the aqueous cleavage of the Si-C bond of Si(OH)3-CH2SiH3 (a cluster model of SiC or SiCO) by HF, 3 further explicit waters, etchant at 1 mol/L, dissociative path by ωB97M-V/SMD//B3LYP-D4 (remark: this method missed its lab check) => ΔG of the reactant complex vs. separated reactants (25 °C) 16.9 kJ/mol, Gibbs energy at 25 °C of the hydrogen-transfer transition state TS1 with respect to the infinitely separated reactants 156.4 kJ/mol, relative Gibbs free energy of Int1 (bond unbroken, 25 °C, separated reactants = 0) 155.0 kJ/mol, free energy of INT2 (bond broken, no replacement group bound) with respect to the isolated reactants at 25 °C 119.7 kJ/mol, ΔG(separated reactants → product complex) at 25 °C -83.0 kJ/mol
vacuum-separated Hf0.5Zr0.5O2 (-111) slab containing 5 cation layers and constructed from the monoclinic structure (space group P21/c), Hf/Zr in alternate layers, double-sided adsorption, 1 H2O per side, cell area 44 Å² by r²SCAN+rVV10 (remark: not checked against measurements; sensitive to the arrangement of H) => mean M–(μ_3-O) bond distance on the face with the lower vacuum energy level 2.13 angstrom, average QTAIM atomic charge of O coordinated to 3 cations at the surface with the lower vacuum level -1.31 e, mean M–(μ_4-O) bond distance on the face with the lower vacuum energy level 2.19 angstrom, average QTAIM atomic charge of O coordinated to 4 cations at the surface with the lower vacuum level -1.35 e, average bond length of OH bonded to 2 cations on the surface with the lower vacuum level 2.24 angstrom, mean q_Bader of OH bound to 2 cations (face with lower E_vac) -0.70 e